formula; space group; case; functional; remark; result
aqueous cleavage of the Si-O bond of Si(OH)2-O in the ring Si(OH)2O(SiH2O)4 (a cluster model of SiO2) by OH⁻; -; 1 M etchant, 3 more waters treated explicitly, associative channel; r2SCAN-D4/SMD//B3LYP-D4; "this method missed its lab check; the change with temperature is unreliable"; log10 of the Eyring rate per bond in s⁻¹ (80 °C, 1 mol/L of etchant) 3.4
second transition state in the aqueous cleavage of the Si-Si bond of SiH(SiH3)(OH)-SiH3 (a cluster model of silicon) by HF; -; "3 further explicit waters, etchant at 1 mol/L, associative path; at this point: Si-Si breaks and 2 H transfers"; B3LYP-D4/C-PCM; -; "Si-Si distance (bond to the leaving group) 3.514 Å; magnitude of the imaginary frequency 84 cm-1"
vacant O site near the boundary between non-crystalline HfO₂ and non-crystalline In₂O₃; -; distance to interface 2 = 0.5 Å, in a-In₂O₃, nearest neighbors 1 × Hf, 2 × In; TASK; "one site in one model; a nearby site is lower; a lower state of another sort isn't counted; not converged with the cell's size; a lower structure may be missing; the same calculation in HSE06 missed its lab check"; effective correlation energy U (charge +1) -0.88 eV
amorphous indium gallium zinc oxide with an atomic ratio of In:Ga:Zn = 1:1:2; -; "O atom (neighbours Ga at 1.89 Å (which has 4 O), Zn at 1.97 Å (3 O), Zn at 2.13 Å (4 O), In at 2.60 Å (6 O); 3.42 Å from the defect) at an O vacancy (charge +1; the missing O was bonded to 1 In, 1 Ga and 2 Zn; nearest metals Zn at 1.9 Å, Zn at 1.9 Å, In at 2.2 Å, Ga at 2.9 Å and Ga at 3.6 Å)"; HSE06 on r2SCAN geometries; "a learned potential made the glass; it may ionize in a larger cell; this form is never the stable one in HSE06"; "net s spin on the atom (in its PAW sphere) 0.004 electrons; net p spin on the atom (in its PAW sphere) 0.037 electrons"
F-substituted IrSi(011) (Si-terminated, one Si → F, site depth 1.5 Å); -; indexed with b < a < c; BEEF-vdW on rescaled rev-vdW-DF2 geometries; "the same calculation in rev-vdW-DF2 missed its lab check on pure metals; metastable, as a structure with a displaced host atom lies over 1 eV lower"; "substitution energy (F taken from gaseous HF minus ½ H2, Si returned to solid Si) 4.05 eV; segregation energy (from the like site 4.5 Å deep, negative if this site is favored) -0.19 eV"
gaseous Mg(allyl)⁺; -; singlet, cation of: (allyl)magnesium; ωB97X-D3(BJ); -; zero-point energy 1.874 eV
W on In's site with added H near the interface of amorphous Al2O3 on amorphous In3GaZn2O8; -; 6.5 Å into the amorphous In3GaZn2O8 from interface 1; TASK; "one site in one model; shallow levels aren't counted"; "stable charge with the Fermi level at the VBM of amorphous In3GaZn2O8 4 e; stable charge with the Fermi level at the CBM of amorphous In3GaZn2O8 3 e"
SiO₂ on Si(110); -; Si dangling bond (backed by three Si, a centre of the Pb family) near the interface, at a depth of 0.9 Å in the Si from interface 2; TASK; "one site in one model; shallow levels aren't counted"; "stable charge with the Fermi level at the VBM of Si 0.00 e; stable charge with the Fermi level at the CBM of Si -1 e"
Co at the coincidence interface of Ir(111) with Ti-terminated TiN(111); -; one solute atom per 1.02 nm², matched at 16:13 surface cells, rotated by 13.9°, TiN strained by 0.8% and 0.8%; DFT (PBEsol); "not checked against measurements; an idealized interface, with no sites tried inside the TiN"; segregation energy from a substitutional site in bulk Ir (negative if bound) (most stable site) -0.15 eV
CpH adsorbed on Mo/Si-terminated tetragonal MoSi2(110); -; -; RPBE//rev-vdW-DF2; the same calculation in rev-vdW-DF2 missed its lab check; "adsorption energy (negative if bound) -0.44 eV; formation energy (against CH4(g) and H2(g)) 6.06 eV"
extra Si atom adsorbed on the terminating Si/Zr layer of CuAl₂-type Zr₂Si(211); -; unreconstructed, termination with the lowest surface energy; RPBE; "the same calculation in r2SCAN missed its lab check on pure metals' adatoms; this ideal face wouldn't be stable in equilibrium; the path runs obliquely to this direction"; "migration barrier (along [-111]) 1.57 eV; migration barrier (across [-111]) 1.57 eV"
monoclinic zirconium dioxide; P2₁/c; Os_Zr defect, total spin moment of 2 μB in the 0 charge state and 1 μB in the -1 charge state; r2SCAN + one-dimensional multiphonon theory with HSE06 coupling; "depends on where the coupling is taken; such values missed their lab check badly, and real capture can be far faster"; direct multiphonon capture cross-section at 300 K (electron capture at charge 0) 4.9e-15 cm²
ligand redistribution BCl₃(g) + AlH₃(g) → BHCl₂(g) + AlH₂Cl(g); -; -; CCSD(T)//ωB97X-D3(BJ); not checked against measurements; reaction enthalpy at 298 K -93.1 kJ/mol
wurtzite AlN with Li on 4.17% of the cation sites and Ti on 8.33% of the cation sites; -; stress-free, one quasi-random Al42Ti4Li2N48 cell; hybrid DFT (HSE06); the same calculation in r2SCAN+rVV10 missed its lab check; "optical permittivity perpendicular to c 4.43; optical permittivity along c 4.65"
ligand redistribution NbF₅(g) + Si₂H₆(g) → NbHF₄(g) + SiH₃SiH₂F(g); -; -; CCSD(T)//ωB97X-D3(BJ); "not checked against measurements; its basis overbinds saddles with such heavy atoms, so the barrier is probably too low"; activation enthalpy at 298 K (from separated reactants, singlet path) 70.5 kJ/mol
HiPr-amd adsorbed on Si-terminated NiSi2(111); -; HiPr-amd: N,N'-diisopropylacetamidine; rev-vdW-DF2; this method missed its lab check; "adsorption energy (negative if bound) -1.43 eV; formation energy (against CH4(g), NH3(g) and H2(g)) 5.27 eV"